compound, case, method, length of the newly formed C–H bond in the product [Å], length of the newly formed Si–F bond in the product [Å]
Si(100)-2×1 with the dangling bond of every dimer atom saturated by one H, "etch step (*Si)2(*SiH)CF + HF(g) → (*Si)2CHF + *SiHF (HF breaking the C-Si dimer bond; C in place of the reacting Si atom), 1.18 nm² slab model", r2SCAN+rVV10, 1.10, 1.62